gaseous FeCpH(CO)2, name: dicarbonyl(cyclopentadienyl)hydridoiron
functional: ωB97X-D3(BJ)
θ_max(C–Fe–H): 84 °
Cp–Fe–H bond angle: 121 °